First-principles data

At the WC level, BN2Sb (space group #115) (in the AlBN2 lattice) shows a density of states within about 0.2 eV of the Fermi level of 0.379 states/eV per atom and a mean Fermi velocity of 3.993 10⁵ m/s.
At the DFT-PBEsol level, matlockite-type BrFPb shows a bulk modulus of 48 GPa.
At the optB86b-vdW level, NaNCS (space group R3m) shows a computed band gap of 3.61 eV.
At the HSE06@PBE level, B2NP (space group P-4m2) (+0.5% uniaxial strain along [001]) shows a computed band gap of 1.39 eV.